DFT results

PET-MAD-S 1.6 (machine-learned potential) gives Sc2SbS (space group R3m) an E_f of -1.4 eV atom⁻¹.
WC predicts that wurtzite-stannite CdCu2GeS4 (remark: doubtful: it includes the strain energy of another functional's geometry) has an E_f of -0.4 eV atom⁻¹.
r2SCAN predicts that Li12SbAs3 (space group Pm-3m) has an E_f of -0.8 eV atom⁻¹.
WC gives CuRh4 (space group I4/m) (remark: doubtful: it includes the strain energy of another functional's geometry) an E_f of 0.0 eV atom⁻¹.
HSE06 predicts that TlNa2CsCl4 (space group P2/m) has an E_f of -1.7 eV atom⁻¹.
PET-OMAD-S (machine-learned potential) gives SnPbSSe (space group P21/m) an E_f of -0.5 eV atom⁻¹.
HSE06 predicts that Ba2HFCl2 (space group P-4m2) has an E_f of -2.6 eV atom⁻¹.
r2SCAN+rVV10 gives MgCd2ZnO4 (space group Imma) an E_f of -1.8 eV atom⁻¹.
AM05 predicts that KRbSe (space group P4/nmm) has an E_f of -1.2 eV atom⁻¹.
r2SCAN predicts that Sn6VTa5 (space group C2/m) has an E_f of 0.0 eV atom⁻¹.
r2SCAN gives ScBr2I (space group P63/mmc) an E_f of -1.4 eV atom⁻¹.
r2SCAN+D3(BJ) predicts that ordered Y2Se0.5S2.5 (space group Cm) (remark: doubtful: it includes the strain energy of another functional's geometry) has an E_f of -2.4 eV atom⁻¹.
PBEsol gives MgCd3O4 (space group Pmmm) an E_f of -1.4 eV atom⁻¹.
SevenNet-0 (machine-learned potential) predicts that Nb6CN2 (space group P-31m) has an E_f of -0.7 eV atom⁻¹.
AM05 gives Pt2WNb (space group Pmmm) an E_f of -0.4 eV atom⁻¹.
HSE06+D3(BJ) gives Ag2BrI (space group P42cm) (remark: doubtful: it relaxed to a cell whose proportions differ from the given one's by over 8%) an E_f of -0.4 eV atom⁻¹.
r2SCAN+D4 predicts that In4Ba6AsP7 (space group P1) has an E_f of -1.0 eV atom⁻¹.
WC predicts that La2InGa (space group P4/mmm) has an E_f of -0.5 eV atom⁻¹.
SCAN predicts that GaYCaSi (space group Amm2) (remark: doubtful: it includes the strain energy of another functional's geometry) has an E_f of -0.7 eV atom⁻¹.
PBEsol predicts that Sn2TlPtBa (space group Imm2) has an E_f of -0.6 eV atom⁻¹.
SCAN predicts that TaNb2TiN4 (space group P3m1) (remark: doubtful: it includes the strain energy of another functional's geometry) has an E_f of -1.4 eV atom⁻¹.
r2SCAN+D3(BJ)-ATM predicts that Al2GaSb3 (space group Cmc21) has an E_f of -0.2 eV atom⁻¹.
HSE06 predicts that Na4H4TeS3 (space group Cm) has an E_f of -0.5 eV atom⁻¹.
r2SCAN predicts that PbFCl-type LaSeF has an E_f of -3.3 eV atom⁻¹.